First-principles data

formula & case & functional & remark & result \\
\hline
polar orthorhombic (Pca21) ZrO2 with La on 6.25% of the cation sites and compensating vacancies on 1.56% of the O sites & (111) film at -1% biaxial strain, one quasi-random Zr30La2O63 cell, single domain, axis 1 the long one and 3 along the polarization as counted from fluorite & LDA & not checked against measurements & stiffness coefficient C11 384 GPa; stiffness coefficient C22 364 GPa; stiffness coefficient C33 356 GPa; stiffness coefficient C23 131 GPa; stiffness coefficient C13 135 GPa; stiffness coefficient C12 164 GPa \\
polar orthorhombic (Pca21) Hf0.5Zr0.5O2 with Y on 3.12% of the cation sites, Gd on 3.12% of the cation sites and compensating vacancies on 1.56% of the O sites & stress-free, one quasi-random Hf15Zr15YGdO63 cell, single domain, axis 1 the long one and 3 along the polarization as counted from fluorite & r2SCAN & not checked against measurements & stiffness coefficient C11 353 GPa; stiffness coefficient C22 381 GPa; stiffness coefficient C33 379 GPa; stiffness coefficient C23 125 GPa; stiffness coefficient C13 107 GPa; stiffness coefficient C12 138 GPa \\
Ca/Hf co-substituted wurtzite AlN with cation-site fractions of 16.7% Ca and 16.7% Hf & stress-free, Al$_{32}$Ca$_{8}$Hf$_{8}$N$_{48}$ SQS supercell, one configuration, monodomain & PBEsol & not checked against measurements & stiffness coefficient C11 259 GPa; stiffness coefficient C12 129 GPa; stiffness coefficient C13 114 GPa; stiffness coefficient C33 205 GPa; stiffness coefficient C44 77 GPa \\
O-substituted wurtzite GaN (anion-site fraction 6.25%) with compensating cation vacancies (cation-site fraction 2.08%) & no applied stress or strain, Ga$_{47}$N$_{45}$O$_{3}$ cell, mono-domain & r2SCAN & not checked against measurements & stiffness coefficient C11 345 GPa; stiffness coefficient C12 127 GPa; stiffness coefficient C13 92 GPa; stiffness coefficient C33 377 GPa; stiffness coefficient C44 92 GPa \\
polar orthorhombic (Pca21) Hf0.5Zr0.5O2 with Ba on 3.12% of the cation sites and compensating vacancies on 1.56% of the O sites & (001) film at -2% biaxial strain, one quasi-random Zr16Hf15BaO63 cell, single domain, axis 1 the long one and 3 along the polarization as counted from fluorite & r2SCAN & not checked against measurements & stiffness coefficient C11 425 GPa; stiffness coefficient C22 371 GPa; stiffness coefficient C33 394 GPa; stiffness coefficient C23 137 GPa; stiffness coefficient C13 129 GPa; stiffness coefficient C12 179 GPa \\
polar orthorhombic (Pca21) HfO$_{2}$ with Ga on 18.8% of the cation sites and compensating vacancies on 4.69% of the O sites & no applied stress, random alloy modelled by one Hf$_{26}$Ga$_{6}$O$_{61}$ SQS, single-domain, axis convention: 1 the longest axis, 3 parallel to P on the fluorite-referenced branch & LDA & not checked against measurements & stiffness coefficient C11 311 GPa; stiffness coefficient C22 349 GPa; stiffness coefficient C33 339 GPa; stiffness coefficient C23 120 GPa; stiffness coefficient C13 102 GPa; stiffness coefficient C12 133 GPa \\
polar orthorhombic (Pca21) ZrO2 with V on 12.5% of the cation sites and compensating vacancies on 3.12% of the cation sites & stress-free, one quasi-random Zr27V4O64 cell, single domain, axis 1 the long one and 3 along the polarization as counted from fluorite & LDA & not checked against measurements & stiffness coefficient C11 282 GPa; stiffness coefficient C22 328 GPa; stiffness coefficient C33 333 GPa; stiffness coefficient C23 123 GPa; stiffness coefficient C13 96 GPa; stiffness coefficient C12 123 GPa \\
Al,Ta-codoped polar orthorhombic Hf$_{0.5}$Zr$_{0.5}$O$_{2}$ (Pca2₁) with 3.12% Al and 3.12% Ta on the cation sites & no applied stress, random alloy modelled by one Hf$_{15}$Zr$_{15}$AlTaO$_{64}$ SQS, single-domain, axis convention: 1 the longest axis, 3 parallel to P on the fluorite-referenced branch & r²SCAN+rVV10 & not checked against measurements & stiffness coefficient C11 366 GPa; stiffness coefficient C22 397 GPa; stiffness coefficient C33 391 GPa; stiffness coefficient C23 129 GPa; stiffness coefficient C13 106 GPa; stiffness coefficient C12 139 GPa \\